Simulation summary

InGaZnO₄ (amorphous, quench rate = 270 K/ps), In atom (neighbours O at 2.02, 2.07, 2.09, 2.25, 2.31 and 2.52 Å; nearest metal Ga at 3.00 Å; 4.8 Å from the defect) at an O vacancy holding one H (charge 0; as H on metal; the missing O was bonded to 1 In, 1 Ga and 2 Zn; nearest metals Ga at 1.9 Å, Zn at 2.4 Å, Zn at 2.5 Å, In at 2.9 Å and Ga at 3.4 Å) by HSE06 on r2SCAN geometries (remark: a learned potential made the glass; this form is never the stable one in HSE06) => net s spin on the atom (in its PAW sphere) -0.001 electrons, net p spin on the atom (in its PAW sphere) -0.001 electrons, net d spin on the atom (in its PAW sphere) 0.000 electrons